r²SCAN+rVV10 with HSE06 band edges gives As on Se's site in SiSe2 (I-42d) an emission width at 300 K (electron capture at charge 0) of 0.34 eV.
r²SCAN with HSE06 band edges predicts that a Si substitutional on Al (SiAl) in ScAlCO (P6_3mc, hexagonal) has a transition level above valence band (+1/0) of 2.15 eV and a transition level below conduction band (+1/0) of 0.02 eV.